DFT results

According to PBEsol+DMFT, CaSb2RuO6 (R3) (uniaxially strained by -4.5% along [0001], zero transverse strain) has a largest screened d-shell local moment in the paramagnetic phase of 1.682 μB and a largest instantaneous d-electron local moment of 2.021 μB.
According to PBEsol+DMFT, Mo3Pt3Co2 (Pmm2) (shear strain of +4.5% between the [001] and [100] directions) has a largest screened d-shell local moment in the paramagnetic phase of 0.764 μB, a largest instantaneous d-electron local moment of 1.778 μB and a mass enhancement factor of 1.731.
According to PBEsol+DMFT, BaRuO3 (P63mc) (+3% (10-10) biaxial strain) has a largest screened d-shell local moment in the paramagnetic phase of 0.793 μB, a largest instantaneous d-electron local moment of 1.705 μB and a mass enhancement factor of 1.879.
At the PBEsol+DMFT level, RbCuFeTe2 (I-4m2) (remark: not the ground state) shows a largest screened d-shell local moment in the paramagnetic phase of 3.777 μB and a largest instantaneous d-electron local moment of 3.814 μB.
According to PBEsol+DMFT, Mn2Ir5Rh5 (Pmmm) (shear strain of +4.5% between the [010] and [100] directions) has a largest screened d-shell local moment in the paramagnetic phase of 2.769 μB and a largest instantaneous d-electron local moment of 3.183 μB.
According to PBEsol+DMFT, Zr3CrSe6 (R-3) has a largest screened d-shell local moment in the paramagnetic phase of 4.413 μB and a largest instantaneous d-electron local moment of 4.487 μB.
At the PBEsol+DMFT level, TiWNiAl5 (P2) shows a largest screened d-shell local moment in the paramagnetic phase of 0.195 μB, a largest instantaneous d-electron local moment of 1.656 μB and a mass enhancement factor of 1.179.
At the PBEsol+DMFT level, CoPt4 (I4/mmm) shows a largest screened d-shell local moment in the paramagnetic phase of 1.345 μB, a largest instantaneous d-electron local moment of 1.814 μB and a mass enhancement factor of 2.063.
At the PBEsol+DMFT level, Cs2Rh2NiS4 (Fmmm) shows a largest screened d-shell local moment in the paramagnetic phase of 0.533 μB and a largest instantaneous d-electron local moment of 1.255 μB.
At the PBEsol+DMFT level, WNbSi3C5 (P3m1) shows a largest screened d-shell local moment in the paramagnetic phase of 0.039 μB, a largest instantaneous d-electron local moment of 1.633 μB and a mass enhancement factor of 1.026.
At the PBEsol+DMFT level, Fe3Co4Ga2 (P-3m1) shows a largest screened d-shell local moment in the paramagnetic phase of 2.526 μB and a largest instantaneous d-electron local moment of 2.745 μB.
According to PBEsol+DMFT, ZrTiZnGa (I-4m2) has a largest screened d-shell local moment in the paramagnetic phase of 0.318 μB, a largest instantaneous d-electron local moment of 1.684 μB and a mass enhancement factor of 1.197.
At the PBEsol+DMFT level, NiPt3O8 (P-3m1) (+2.25% (0001) biaxial strain) shows a largest screened d-shell local moment in the paramagnetic phase of 0.405 μB and a largest instantaneous d-electron local moment of 1.281 μB.
According to PBEsol+DMFT, CrMn3Te8 (R-3m) has a largest screened d-shell local moment in the paramagnetic phase of 3.140 μB and a largest instantaneous d-electron local moment of 3.393 μB.
At the PBEsol+DMFT level, Mg3FeO4 (Cmmm) (remark: not the ground state) shows a largest screened d-shell local moment in the paramagnetic phase of 3.856 μB and a largest instantaneous d-electron local moment of 3.874 μB.
According to PBEsol+DMFT, Pd3Co (P63/mmc) (+1.5% (0001) biaxial strain) has a largest screened d-shell local moment in the paramagnetic phase of 1.892 μB and a largest instantaneous d-electron local moment of 2.027 μB.
At the PBEsol+DMFT level, Hf2CrZn (P4/mmm) (same cell size and shape as Ti2CrZn) shows a largest screened d-shell local moment in the paramagnetic phase of 0.417 μB, a largest instantaneous d-electron local moment of 1.901 μB and a mass enhancement factor of 1.225.
According to PBEsol+DMFT, Mo5Ge3 (I4/mcm) (-1.5% strain applied along the [001] axis) has a largest screened d-shell local moment in the paramagnetic phase of 0.119 μB, a largest instantaneous d-electron local moment of 1.766 μB and a mass enhancement factor of 1.125.
At the PBEsol+DMFT level, Ti5Al4 (P63/mcm) (same cell size and shape as Zr5Al4) shows a largest screened d-shell local moment in the paramagnetic phase of 0.519 μB, a largest instantaneous d-electron local moment of 1.723 μB and a mass enhancement factor of 1.404.
At the PBEsol+DMFT level, YCo2Ge2 (I4/mmm) shows a largest screened d-shell local moment in the paramagnetic phase of 0.202 μB, a largest instantaneous d-electron local moment of 1.406 μB and a mass enhancement factor of 1.333.
At the PBEsol+DMFT level, Hf5Fe4Ge (P4/mmm) shows a largest screened d-shell local moment in the paramagnetic phase of 0.230 μB, a largest instantaneous d-electron local moment of 1.683 μB and a mass enhancement factor of 1.231.
At the PBEsol+DMFT level, TiBrI2 (Ama2) (+1% uniaxial strain along [010]) shows a largest screened d-shell local moment in the paramagnetic phase of 0.817 μB, a largest instantaneous d-electron local moment of 1.532 μB and a mass enhancement factor of 2.135.
According to PBEsol+DMFT, FePtSe (P-3m1) (same cell size and shape as FeNiSe) has a largest screened d-shell local moment in the paramagnetic phase of 2.417 μB and a largest instantaneous d-electron local moment of 2.678 μB.
At the PBEsol+DMFT level, CoRu2Ni (P4/mmm) shows a largest screened d-shell local moment in the paramagnetic phase of 0.471 μB, a largest instantaneous d-electron local moment of 1.578 μB and a mass enhancement factor of 1.528.